Computed values

Within HSE06, As_{Te} (site 4 of 8) in monoclinic ordered Hg0.875Zn0.125Te (Pm) (1 out of 16) (remark: doubtful: it includes the strain energy of another functional's geometry) is found to have a substitution energy E_sub of 1.21 eV.
Within r2SCAN, a (10-11) slab of YSi2 (with a thickness of about 8 Å) is found to have a work function of 4.09 eV.
Within r2SCAN, orthorhombic AuY2 (Pnma) is found to have a formation energy from the elements of -0.74 eV per atom.
Within LDA, tetragonal Nb7Ti (I4/mmm) is found to have a density of states N(E) averaged over approximately E_F ± 0.2 eV of 1.681 states/eV per atom.